DFT results

We ran r2SCAN+D3(BJ)-ATM on Se(Te)^{0} in a sheet of Mo2Se3Te (36-atom cell) (remark: doubtful) and found that its IP is 5.62 eV. When Vac(Hf)^{0} in cobalt hafnium fluoride CoHfF6 (Fm-3m) (32-atom cell) is calculated with DFT (r2SCAN), the DOS near E_F (about ±0.4 eV) is 0.279 states/eV per atom, the spin polarization around the Fermi energy is -11.33 %, the net spin magnetisation per cell is 14.93 μB and the maximum site-projected spin moment is 3.002 μB. When YLa5C3Se3 (Cm) is calculated with DFT (r2SCAN), the cell volume per atom is 24.1 Å^3/atom. When Kr(i)^{0} in intermetallic Y2PtPd5 (Pbam) (32-atom cell) is calculated with DFT (r2SCAN), the DOS near E_F (about ±0.4 eV) is 0.359 states/eV per atom.